DFT results

Compound	Space group	Case	Functional	Median free path ℓ of the phonons that carry heat [nm]	Median phonon group velocity (heat-carrying modes) [km/s]	Median τph (heat carriers) [ps]
TlHoSe2	R-3m	at 600 K	r2SCAN+rVV10	4.1	1.6	2.9
hexagonal Ba₃Mn₂ScO₉	P6₃/mmc, #194	absolute temperature 600 K	r2SCAN+U	20	3.1	5.4
cubic Sn₃As₄	P-43m, #215	absolute temperature 300 K	r2SCAN+rVV10	64	1.7	39
HP2-SiS₂	-	absolute temperature 600 K	r²SCAN	18	2.3	7.3
monoclinic CuCr(PO₄)₂	P2₁/m, #11	absolute temperature 600 K	r2SCAN+U	20	3.6	5.7
tetragonal La₂MgO₂Se₂	P-4m2, #115	absolute temperature 600 K	r²SCAN	8.5	2.3	4.3
SrCr2O4	Pmmn	at 300 K	r2SCAN+U	29	3.7	8.3
orthorhombic MgCd₂O₃	Cmc2₁, #36	absolute temperature 300 K	r²SCAN	73	2.1	30
tetragonal Na₅Co₂S₄Br	I4mm, #107	absolute temperature 300 K	r²SCAN	14	2.3	5.5
triclinic MgGa₂TeSe₃	P1, #1	absolute temperature 600 K	r2SCAN+rVV10	40	2.0	17
cubic CoRh₂O₄	Fd-3m, #227	absolute temperature 300 K	r2SCAN+U	200	3.2	47
trigonal CaMg₂SbAs	P3m1, #156	absolute temperature 300 K	r2SCAN+rVV10	37	2.5	12